## gas-phase dissociation Si(NMe2)2(OEt) → Si(NMe2)(OEt) + NMe2
ωB97M-V//ωB97X-D3(BJ) results
remark: not checked against measurements
bond dissociation energy D_0: 1.73 eV

## the gas-phase dissociation Ni(MeCp)H → NiH + MeCp
r2SCAN-D4//ωB97X-D3(BJ) results
remark: not checked against measurements
bond dissociation energy D_0: 3.02 eV

## bond scission in a free Mn(OAc) molecule yielding Mn and OAc
B2GP-PLYP-D3(BJ)//ωB97X-D3(BJ) results
remark: not checked against measurements
bond dissociation energy D_0: 3.63 eV

## unimolecular decomposition of WF2Cl4(g) to WFCl4(g) and F(g)
ωB97M-V//ωB97X-D3(BJ) results
remark: not checked against measurements
bond dissociation energy D_0: 3.75 eV

## the gas-phase dissociation MoCl5(NHtBu) → MoCl5 + NHtBu
PBE0-D3(BJ)//ωB97X-D3(BJ) results
remark: not checked against measurements; the neutral has a lower form
bond dissociation energy D_0: 1.35 eV

## bond scission in a free HfCl4(NH3) molecule to form HfCl4 and NH3
r2SCAN-D4//ωB97X-D3(BJ) results
remark: not checked against measurements
bond dissociation energy D_0: 0.94 eV

## the gas-phase dissociation MgH2 → MgH + H
PBE0-D3(BJ)//ωB97X-D3(BJ) results
remark: not checked against measurements
bond dissociation energy D_0: 2.79 eV

## unimolecular decomposition of GeFCl(g) to GeCl(g) and F(g)
B2GP-PLYP-D3(BJ)//ωB97X-D3(BJ) results
remark: not checked against measurements
bond dissociation energy D_0: 5.42 eV

## gas-phase dissociation SiH3(OMe) → SiH2(OMe) + H
PBE0-D3(BJ)//ωB97X-D3(BJ) results
remark: not checked against measurements
bond dissociation energy D_0: 3.71 eV

## gas-phase dissociation EtCHO → CH3CHCHO + H, parent molecule: propanal
CCSD(T)//ωB97X-D3(BJ) results
remark: not checked against measurements
bond dissociation energy D_0: 3.84 eV

## unimolecular decomposition of SiH2Cl2(g) to SiH2Cl(g) and Cl(g)
r2SCAN-D4//ωB97X-D3(BJ) results
remark: not checked against measurements
bond dissociation energy D_0: 4.61 eV

## gas-phase dissociation Mo(EtCp)(CO)2(NO) → Mo(EtCp)(CO)2 + NO
ωB97M-V//ωB97X-D3(BJ) results
remark: not checked against measurements; far from the other functionals
bond dissociation energy D_0: 3.09 eV

## unimolecular decomposition of CFClBr2(g) to CClBr2(g) and F(g)
B2GP-PLYP-D3(BJ)//ωB97X-D3(BJ) results
remark: not checked against measurements
bond dissociation energy D_0: 4.34 eV

## unimolecular decomposition of TaHF2(g) to TaF2(g) and H(g)
r2SCAN-D4//ωB97X-D3(BJ) results
remark: not checked against measurements; a ground state's spin is unsure
bond dissociation energy D_0: 3.13 eV

## gas-phase dissociation AlMe2(Me-amd) → AlMe2 + Me-amd, Me-amd: N,N'-dimethylacetamidinato
r2SCAN-D4//ωB97X-D3(BJ) results
remark: not checked against measurements
bond dissociation energy D_0: 4.88 eV

## the gas-phase dissociation Te(SiMe3)Cl → Te(SiMe3) + Cl
r2SCAN-D4//ωB97X-D3(BJ) results
remark: not checked against measurements
bond dissociation energy D_0: 2.59 eV